First-principles data

## InAlSb2 in P-4m2, no. 115
RPA@r2SCAN results
energy of mixing from InSb and AlSb in the F-43m structure: 12.49 meV/atom